Computed values

Compound & Space group & System & Theory & Remark & Result \\
\hline
Mn$_2$Ga$_2$Si & P$\bar{3}$m1, trigonal & FM spin arrangement & vdW-DF2 & - & magnetic moment 0.76 μB/atom \\
MnAg$_3$Zn$_4$ & P4/mmm, tetragonal & - & MACE-MPA-0 (machine-learned potential) & without LO-TO splitting & highest zone-center phonon 203 cm-1 \\